DFT results

[HSE06 hybrid DFT] As2 Se3 in No. 12, interstitial Si atom (Si(i)): distance between Si and its nearest neighbor Se in the +4 charge state = 2.26 angstrom, distance between Si and its nearest neighbor Se in the +2 charge state = 2.21 angstrom, distance between Si and its nearest neighbor Se in the 0 charge state = 2.25 angstrom